Simulation summary

MgNiCo3O8 (R-3m) / r2SCAN+U / O c-axis RMS displacement at 298 K: 0.078 Å / square root of the mean-square displacement (MSD) of O along an axis normal to c at 298 K: 0.073 Å